First-principles data

We ran r2SCAN+rVV10 on TeSO in P1 and found that its energy above competing phases is 63 meV/atom.